Computed values

La2GaSbTe6 in Cm, No. 8, fixed La2InSbTe6 cell
functional: rVV10
remark: without LO-TO splitting
highest Γ-point phonon frequency: 203 cm⁻¹